DFT results

| Compound | Symmetry | Case | Theory | Total magnetization per 1-atom cell under 0% tensile strain [μ_B] | Total magnetization per 1-atom cell under 1% tensile strain [μ_B] | Total magnetization per 1-atom cell under 2.5% tensile strain [μ_B] | Total magnetization per 1-atom cell under 5% tensile strain [μ_B] | Total magnetization per 1-atom cell under 7.5% tensile strain [μ_B] | Total magnetization per 1-atom cell under 10% tensile strain [μ_B] |
|---|---|---|---|---|---|---|---|---|---|
| Co | Fm-3m, cubic | under uniaxial tension along [111], all other stress components relaxed | GGA-PBEsol | 1.61 | 1.61 | 1.62 | 1.64 | 1.66 | 1.67 |